DFT results

HSE06 predicts that Cr_Hf (site 1 of 2) in rhombohedral Ca1 Hf4 S8 in R3̄m (1 out of 8) has a total spin magnetic moment of the cell of 3.857 μ_B and a largest local magnetic moment (spin contribution) of 3.570 μ_B.